Calculations on UPo3 [P21/m] with r²SCAN+rVV10 yield an average partial charge on uranium by Bader partitioning of 1.60 e and an average partial charge on polonium by Bader partitioning of -0.53 e.

With r²SCAN, we obtain for Ba4CaB3N6 [Im-3m] an average partial charge on barium by Bader partitioning of 1.37 e, an average partial charge on calcium by Bader partitioning of 1.52 e, an average partial charge on boron by Bader partitioning of 2.06 e and an average partial charge on nitrogen by Bader partitioning of -2.20 e.

With r²SCAN, we obtain for La6Au2C [P21/c] an average partial charge on lanthanum by Bader partitioning of 1.07 e, an average partial charge on gold by Bader partitioning of -2.13 e and an average partial charge on carbon by Bader partitioning of -1.99 e.

With r²SCAN, we obtain for NiPt8 [I4/mmm] an average partial charge on nickel by Bader partitioning of 0.59 e and an average partial charge on platinum by Bader partitioning of -0.07 e.

With r²SCAN+U, we obtain for Ni2O(SO4) [C2/m] an average partial charge on nickel by Bader partitioning of 1.38 e, an average partial charge on sulfur by Bader partitioning of 4.09 e and an average partial charge on oxygen by Bader partitioning of -1.37 e.

With r²SCAN+rVV10, we obtain for La4N2Se3 [C2/m] an average partial charge on lanthanum by Bader partitioning of 1.83 e, an average partial charge on nitrogen by Bader partitioning of -1.67 e and an average partial charge on selenium by Bader partitioning of -1.33 e.

Calculations on Li2CrF6 [P21/c] with r²SCAN+U yield an average partial charge on lithium by Bader partitioning of 0.92 e, an average partial charge on chromium by Bader partitioning of 2.34 e and an average partial charge on fluorine by Bader partitioning of -0.70 e.

Calculations on Ti4Ta2Nb [P-1] with r²SCAN yield an average partial charge on titanium by Bader partitioning of 0.56 e, an average partial charge on tantalum by Bader partitioning of -0.83 e and an average partial charge on niobium by Bader partitioning of -0.57 e.

With r²SCAN, we obtain for YTeO4F [C2/m] an average partial charge on yttrium by Bader partitioning of 2.38 e, an average partial charge on tellurium by Bader partitioning of 3.25 e, an average partial charge on oxygen by Bader partitioning of -1.21 e and an average partial charge on fluorine by Bader partitioning of -0.80 e.

With r²SCAN, we obtain for ReGa5 [Cmce] an average partial charge on rhenium by Bader partitioning of -0.76 e and an average partial charge on gallium by Bader partitioning of 0.15 e.

With r²SCAN, we obtain for MnCu12Ga3 [P4/mmm] an average partial charge on manganese by Bader partitioning of 0.70 e, an average partial charge on copper by Bader partitioning of -0.12 e and an average partial charge on gallium by Bader partitioning of 0.24 e.

With r²SCAN, we obtain for Ni2TaSn [P63/mmc] an average partial charge on nickel by Bader partitioning of -0.68 e, an average partial charge on tantalum by Bader partitioning of 1.26 e and an average partial charge on tin by Bader partitioning of 0.10 e.

Calculations on C5H9O4PS [Pna21] with r²SCAN+rVV10 yield an average partial charge on carbon by Bader partitioning of 0.34 e, an average partial charge on hydrogen by Bader partitioning of 0.13 e, an average partial charge on phosphorus by Bader partitioning of 3.41 e, an average partial charge on oxygen by Bader partitioning of -1.31 e and an average partial charge on sulfur by Bader partitioning of -1.07 e.

Calculations on Ba2AgZnN [P21/m] with r²SCAN+rVV10 yield an average partial charge on barium by Bader partitioning of 1.25 e, an average partial charge on silver by Bader partitioning of -0.93 e, an average partial charge on zinc by Bader partitioning of 0.11 e and an average partial charge on nitrogen by Bader partitioning of -1.69 e.

With r²SCAN, we obtain for Ca2RuPdN [P4/mmm] an average partial charge on calcium by Bader partitioning of 1.38 e, an average partial charge on ruthenium by Bader partitioning of -0.14 e, an average partial charge on palladium by Bader partitioning of -1.18 e and an average partial charge on nitrogen by Bader partitioning of -1.44 e.

With r²SCAN, we obtain for EuAu2In4 [Pnma] an average partial charge on europium by Bader partitioning of 1.29 e, an average partial charge on gold by Bader partitioning of -1.21 e and an average partial charge on indium by Bader partitioning of 0.28 e.